Calculated properties

Compound & Space group & System & Functional & Result \\
\hline
fcc Ti & - & - & DFT (r2SCAN) & density of states within about 0.2 eV of the Fermi energy 1.566 states/eV per atom; Fermi velocity averaged over the Fermi surface 3.501 10⁵ m/s \\
Sn2Si3 & Cm & +1% (001) biaxial strain & DFT-PBE & density of states within about 0.2 eV of the Fermi energy 0.051 states/eV per atom; energy relative to the unstrained structure 1.815 meV/atom; mean in-plane stress σ∥ (positive = tensile) 1.125 GPa \\
NbWGeSi3 & Cm & at 4 GPa & DFT (r2SCAN) & density of states within about 0.2 eV of the Fermi energy 0.238 states/eV per atom \\
Ag3Au3Sb2 & R3m & external pressure of 16 GPa & DFT-PBEsol & density of states within about 0.2 eV of the Fermi energy 0.391 states/eV per atom \\
SnSi3C2Ge2 & Cm & -0.5% biaxial strain in the (010) plane & GFN1-xTB (tight binding) & density of states within about 0.2 eV of the Fermi energy 0.239 states/eV per atom; energy relative to the unstrained structure 0.414 meV/atom; mean in-plane stress σ∥ (positive = tensile) -1.140 GPa \\
AgCu2Au & P3m1 & +1.2% (10-10) biaxial strain & PW91 & density of states within about 0.2 eV of the Fermi energy 0.292 states/eV per atom; Fermi velocity averaged over the Fermi surface 11.24 10⁵ m/s \\
V2NbN3 & P-3m1 & on the lattice of Hf2NbN3 & DFT (r2SCAN) & density of states within about 0.2 eV of the Fermi energy 0.935 states/eV per atom \\
TaGaP & P-62m & uniaxial strain ∥ [0001]: +1.5%, transverse dimensions constant & DFT-PBE & density of states within about 0.2 eV of the Fermi energy 0.486 states/eV per atom; energy relative to the unstrained structure 2.013 meV/atom; stress along the uniaxial loading direction (positive for tension) 2.560 GPa \\